DFT results

Ca2Ag7 (Cmcm) | DFT (r2SCAN) | 3d-projected local density of states at the Fermi level per eV per calcium atom 0.40 | 4d-projected local density of states at the Fermi level per eV per silver atom 0.034
NdAg2Si2 (I4/mmm) | DFT (r2SCAN) | 5d-projected local density of states at the Fermi level per eV per neodymium atom 0.40 | 4d-projected local density of states at the Fermi level per eV per silver atom 0.048 | 3p-projected local density of states at the Fermi level per eV per silicon atom 0.22
La6Ir3Au2 (C2/m) | DFT (r2SCAN) | 5d-projected local density of states at the Fermi level per eV per lanthanum atom 0.58 | 4f-projected local density of states at the Fermi level per eV per lanthanum atom 0.060 | 5d-projected local density of states at the Fermi level per eV per iridium atom 0.081 | 5d-projected local density of states at the Fermi level per eV per gold atom 0.023
Ca2Pd2Zn15 (R-3m) | DFT (r2SCAN) | 3d-projected local density of states at the Fermi level per eV per calcium atom 0.51 | 4d-projected local density of states at the Fermi level per eV per palladium atom 0.16 | 3d-projected local density of states at the Fermi level per eV per zinc atom 0.007
Ra4AcMn3O12 (R-3m) | r2SCAN+U | 6d-projected local density of states at the Fermi level per eV per radium atom 0.040 | 3d-projected local density of states at the Fermi level per eV per manganese atom 0.54 | 6d-projected local density of states at the Fermi level per eV per actinium atom 0.053 | 5f-projected local density of states at the Fermi level per eV per actinium atom 0.082 | 2p-projected local density of states at the Fermi level per eV per oxygen atom 0.60
LaCo12B6 (R-3m) | DFT (r2SCAN) | 5d-projected local density of states at the Fermi level per eV per lanthanum atom 0.29 | 4f-projected local density of states at the Fermi level per eV per lanthanum atom 0.076 | 3d-projected local density of states at the Fermi level per eV per cobalt atom 0.66 | 2p-projected local density of states at the Fermi level per eV per boron atom 0.17
CoPt2Zn8 (Immm) | DFT (r2SCAN) | 3d-projected local density of states at the Fermi level per eV per cobalt atom 0.86 | 5d-projected local density of states at the Fermi level per eV per platinum atom 0.16 | 3d-projected local density of states at the Fermi level per eV per zinc atom 0.007
Y3Mg2AgAu3 (Amm2) | DFT (r2SCAN) | 4d-projected local density of states at the Fermi level per eV per yttrium atom 1.22 | 4d-projected local density of states at the Fermi level per eV per silver atom 0.038 | 5d-projected local density of states at the Fermi level per eV per gold atom 0.064